Computed values

According to DFT (PBE), tetragonal Pd5B (space group I4/mmm) (uniaxially strained by -2.4% along [110]) has a mean transverse strain of 0.851 %.